## WSnSeTe₃ (space group No. 156)
PBE+D3(BJ) results
enthalpy of formation: -0.08 eV atom⁻¹

## GaAl₂PAs₂ (space group No. 156), -1% (0001) biaxial strain
PBEsol+D3 results
theoretical bandgap: 1.15 eV

## titanium vanadium oxide (TiVO₄) (space group No. 119)
MACE-MPA-0 (machine-learned potential) results
softest optical mode frequency at q = 0 (negative if unstable): 26.62 1/cm

## cesium yttrium chromium oxide (CsYCr₂O₆) (space group No. 123)
PET-OMat-S (machine-learned potential) results
K_0: 137 GPa

## SrScSn2Si2 (space group Amm2), -1.5% biaxial strain in the (001) plane, other dimensions held
PET-OMat-S (machine-learned potential) results
elastic strain energy: 4.628 meV atom⁻¹
mean in-plane stress σ_∥ (positive = tensile): -2.130 GPa

## titanium platinum nickel silicide (Ti₂PtNiSi₄) (space group No. 6), +0.8% (001) biaxial strain
PBE results
average volume per atom: 15.0 A^3/atom

## strontium niobium ruthenium oxide (Sr₃NbRu₂O₉) (space group No. 65), +1% (001) biaxial strain
PBE results
magnetization M: 0.18 μ_B/atom

## Li₂BiSbO₆ (space group No. 146), -0.8% (0001) biaxial strain
PBEsol results
elastic strain energy: 1.548 meV atom⁻¹
mean in-plane stress σ_∥ (positive = tensile): -2.255 GPa

## cadmium scandium indium oxide (CdScInO₄) (space group No. 160), +3% [0001] uniaxial strain, lateral dimensions fixed
PBE0 results
theoretical E_g^dir: 3.122 eV

## vanadium niobium oxide (VNbO₄) (space group No. 65), at 16 GPa
PBEsol results
theoretical bandgap: 0.00 eV

## AuAlNI (space group No. 160)
rev-vdW-DF2 results
theoretical bandgap: 0.00 eV

## ordered Mg₀.₅Hg₀.₅Cl₂ (space group No. 115)
HSE06@PBE results
theoretical E_g^dir: 3.678 eV